Calculated properties

formula & symmetry & theory & result \\
\hline
ErIr3B2 & P6/mmm & r2SCAN meta-GGA & interband ε2 (3 eV) 18; interband ε2 (5 eV) 9.6 \\
tetragonal TaNbAl2 & P4/mmm & r2SCAN meta-GGA & interband ε2 (0.5 eV) 95; interband ε2 (0.75 eV) 64; interband ε2 (1 eV) 41; interband ε2 (1.25 eV) 28; interband ε2 (1.5 eV) 22; interband ε2 (2 eV) 18 \\
orthorhombic Y2IrAs & Amm2 & r2SCAN meta-GGA & interband ε2 (0.5 eV) 21; interband ε2 (0.75 eV) 28; interband ε2 (1 eV) 29; interband ε2 (1.25 eV) 27; interband ε2 (1.5 eV) 16; interband ε2 (2 eV) 15 \\
orthorhombic BaCu2P4 & Fddd & r2SCAN meta-GGA & interband ε2 (3 eV) 13; interband ε2 (5 eV) 8.8 \\
monoclinic Ag3Zn7 & C2/m & r2SCAN meta-GGA & interband ε2 (0.5 eV) 43; interband ε2 (0.75 eV) 17; interband ε2 (1 eV) 20; interband ε2 (1.25 eV) 28; interband ε2 (1.5 eV) 27; interband ε2 (2 eV) 18 \\
tetragonal MnCuZn2 & P4/mmm & r2SCAN meta-GGA & interband ε2 (0.5 eV) 63; interband ε2 (0.75 eV) 56; interband ε2 (1 eV) 51; interband ε2 (1.25 eV) 26; interband ε2 (1.5 eV) 17; interband ε2 (2 eV) 11 \\
hexagonal SmRh3Si2 & P6/mmm & r2SCAN meta-GGA & interband ε2 (0.5 eV) 25; interband ε2 (0.75 eV) 26; interband ε2 (1 eV) 44; interband ε2 (1.25 eV) 27; interband ε2 (1.5 eV) 18; interband ε2 (2 eV) 17 \\
hexagonal Ca2CuGe3 & P6/mmm & r2SCAN meta-GGA & interband ε2 (3 eV) 14; interband ε2 (5 eV) 7.1 \\